Q: What does optB88-vdW on rev-vdW-DF2 geometries give for an ordered monolayer of the phosphonic acid C18H39O3P (R-PO(OH)2 → RPO3* + H2, R = octadecyl) on clean aluminum (111) surface (remark: this kind of calculation missed its lab check; at one density or more, the molecules pull a cation off the surface, and may etch it)?
A: The packing density with the lowest energy per molecule among 3.63, 4.15 and 4.84 is 4.84 molecules/nm².

Q: What does r2SCAN+rVV10 on rev-vdW-DF2 geometries give for an ordered monolayer of the thiol C11H25NS (R-SH → RS* + ½ H2, R = 11-aminoundecyl) on clean platinum (111) surface (remark: this kind of calculation missed its lab check)?
A: The packing density with the lowest energy per molecule among 3.75, 4.28 and 5 is 3.75 molecules/nm².

Task: estimate the r2SCAN+rVV10 on rev-vdW-DF2 geometries result for an ordered monolayer of the phosphonic acid C12H24F3O3P (R-PO(OH)2 → RPO3H* + ½ H2, R = 12,12,12-trifluorododecyl) on adsorbate-free RuAl(110) (remark: this kind of calculation missed its lab check; r2SCAN+rVV10's magnetism here may be an artefact).
Answer: packing density with the lower energy per molecule (3.19 vs. 3.99) 3.19 molecules/nm²

Q: What does rev-vdW-DF2 give for an ordered monolayer of the carboxylic acid C12H22O2 (R-COOH → RCOO* + ½ H2, R = undec-10-enyl) on clean copper (100) surface (remark: this kind of calculation missed its lab check)?
A: The packing density with the lowest energy per molecule among 3.94, 4.51 and 5.26 is 5.26 molecules/nm².

Q: What does rev-vdW-DF2 give for an ordered monolayer of the alcohol C4H10O (R-OH → RO* + H*, R = butyl, H* on a surface anion) on adsorbate-free monoclinic ZrO2(-111) surface (remark: this kind of calculation missed its lab check; at one density or more, protons moved, so the layer isn't quite the equation's product)?
A: The packing density with the lower energy per molecule (2.25 vs. 4.51) is 2.25 molecules/nm².

Task: estimate the r2SCAN+rVV10 on rev-vdW-DF2 geometries result for an ordered monolayer of the amine C12H27N (R-NH2 → RNH2*, R = dodecyl) on adsorbate-free ZrN(100) (remark: this kind of calculation missed its lab check).
Answer: packing density with the lowest energy per molecule among 3.18, 3.82 and 4.77 3.18 molecules/nm²

Task: estimate the BEEF-vdW on rev-vdW-DF2 geometries result for an ordered monolayer of the phosphonic acid C10H6F17O3P (R-PO(OH)2 → RPO3H* + ½ H2, R = 1H,1H,2H,2H-perfluorodecyl) on bare Rh(111) (remark: this kind of calculation missed its lab check).
Answer: packing density with the lowest energy per molecule among 2.3, 2.68 and 3.22 3.22 molecules/nm²

Task: estimate the optB88-vdW on rev-vdW-DF2 geometries result for an ordered monolayer of the amine C18H39N (R-NH2 → RNH2*, R = octadecyl) on unpassivated (110) face of rutile-structured GeO2 (remark: this kind of calculation missed its lab check; sensitive to the slab's thickness; at one density or more, not every molecule is bonded to the surface).
Answer: packing density with the lowest energy per molecule among 2.8, 3.74 and 4.2 2.80 molecules/nm²